Within r²SCAN+rVV10//rev-vdW-DF2, RhCl* + * → Rh* + Cl* on Rh(111), with * a surface site (remark: the same calculation in rev-vdW-DF2 missed its lab check; the slab's lower magnetic state isn't used) is found to have a forward activation barrier from the adsorbed reactant of 0.24 eV.

NHNH* dissociation to 2 NH* on Mo(111) was studied in optB88-vdW//rev-vdW-DF2 (remark: the same calculation in rev-vdW-DF2 missed its lab check), where its forward activation barrier from the adsorbed reactant equals 0.25 eV and its transition-state energy referenced to the vapor-phase reactant equals -2.75 eV.

dissociation of adsorbed AlH2Cl into AlHCl* and H* on Al-terminated RuAl(100) was studied in rev-vdW-DF2 (remark: this method missed its lab check), where its forward activation barrier from the adsorbed reactant equals 0.96 eV and its transition-state energy referenced to the vapor-phase reactant equals -1.47 eV.

the dissociation of an adsorbed C6 chain into 2 adsorbed CCC fragments on the Ru(10-15) surface (chain-C6: a chain of bare carbon atoms) was studied in rev-vdW-DF2 (remark: this method missed its lab check), where its forward activation barrier from the adsorbed reactant equals 1.05 eV.